With RPBE + Boltzmann transport, we obtain for Au2Be (No. 139) (remark: the same calculation in r2SCAN missed its lab check) an a-axis phonon-limited resistivity at 295 K of 9.18 uOhm cm, a phonon-limited electrical resistivity along c at 295 K of 9.04 uOhm cm and an average electrical resistivity over crystal directions at 295 K, phonon scattering only of 9.13 uOhm cm. With r2SCAN+rVV10, we obtain for an N dangling bond (backed by two Si) near the interface of Si3N4 on Si(001) (1.6 Å into the amorphous Si3N4 from interface 1, total charge 0, reaction: N-H + H′2 → N-H′ + HH′) (remark: one path at one site in one model; not checked against measurements) a reactant-state energy measured from the neutral passivated site and a gas-phase H2 molecule at infinite separation of 0.50 eV and a FS energy vs. lone neutral passivated center and H2(g) of 0.50 eV. With RPBE//r2SCAN+rVV10, we obtain for the etch step (*NH)(*O)2SiF + HF(g) + H2O(g) → (*O)2SiF2···*NH2 + H2O(g) (HF adding across the Si-N back bond, with H2O as the proton's relay; NH in place of one of the site's O neighbours) on hydroxylated α-cristobalite SiO2(101) with 4.9 single silanols per nm² (surface area of 1.63 nm² per cell) (remark: not checked against measurements) a co-adsorption energy of both molecules before reaction (negative if bound) of -0.52 eV, a ΔE_rxn (separated reactants → separated products) of 0.01 eV, a reaction energy from the separated reactants to the adsorbed products, before desorption of -0.11 eV and a product desorption energy of 0.12 eV. With B2GP-PLYP-D3(BJ)//ωB97X-D3(BJ), we obtain for the gas-phase dissociation Mg(OH)(OiPr) → Mg(OiPr) + OH (remark: not checked against measurements) a bond dissociation energy at 0 K of 4.58 eV.